Simulation summary

| Compound | Case | Method | Remark | Result |
|---|---|---|---|---|
| carbon at the Σ3 (111)[1$\bar{1}$0] symmetric tilt grain boundary in fcc rhodium | 1 solute atom per 0.75 nm² | r2SCAN | not checked against measurements; the host has moments that may be an artifact | free-surface segregation energy from an interstitial site in bulk Rh (negative if bound) (solute left where the cleavage finds it) -0.37 eV |
| boron at the coincidence interface of rhodium (111) with silicon-terminated 3C-SiC(111) | areal solute density 1/0.75 nm⁻², commensurate 4:3 surface cells, θ = 30°, ε(SiC) = 0.7%, 0.7% | r2SCAN | not checked against measurements; an idealized interface, with no sites tried inside the SiC; a lower, rearranged form isn't counted; the conductor would break within itself first | free-surface segregation energy from an interstitial site in bulk Rh (negative if bound) (solute on the Rh fracture surface) -0.32 eV |
| C segregated to the coincidence interface between Rh(111) and TiN(001) | areal solute density 1/1.00 nm⁻², commensurate 16:11 surface cells, θ = 4.3°, ε(TiN) = 2.4%, -0.8% | r2SCAN | not checked against measurements; an idealized interface, with no sites tried inside the TiN; the host has moments that may be an artifact | free-surface segregation energy from an interstitial site in bulk Rh (negative if bound) (solute on the TiN fracture surface) 1.33 eV |
| carbon at the coincidence-lattice interface of rhodium (111) with the nitrogen-terminated (0001) face of WC-type TaN | areal solute density 1/1.00 nm⁻², commensurate 16:13 surface cells, θ = 13.9°, ε(TaN) = 1.5%, 1.5% | r2SCAN | not checked against measurements; an idealized interface, with no sites tried inside the TaN; the host has moments that may be an artifact; the fracture surfaces are metastable | free-surface segregation energy from an interstitial site in bulk Rh (negative if bound) (solute on the Rh fracture surface) -0.79 eV |
| B at the coincidence-site interface formed by Rh(111) and wurtzite-type AlN(000$\bar{1}$) with N termination | areal solute density 1/0.75 nm⁻², commensurate 4:3 surface cells, θ = 30°, ε(AlN) = -0.1%, -0.1% | r2SCAN | not checked against measurements; an idealized interface, with no sites tried inside the AlN; includes a transfer of charge that parted faces wouldn't have | free-surface segregation energy from an interstitial site in bulk Rh (negative if bound) (solute on the AlN fracture surface) -3.13 eV |
| C at the coincidence interface of Rh(111) with Ti(0001) | one solute atom per 1.00 nm², matched at 16:13 surface cells, rotated by 13.9°, Ti strained by 1.6% and 1.6% | r2SCAN | not checked against measurements; an idealized interface, with no sites tried inside the Ti; a lower structure may exist; the conductor would break within itself first | free-surface segregation energy from an interstitial site in bulk Rh (negative if bound) (solute on the Rh fracture surface) -0.77 eV |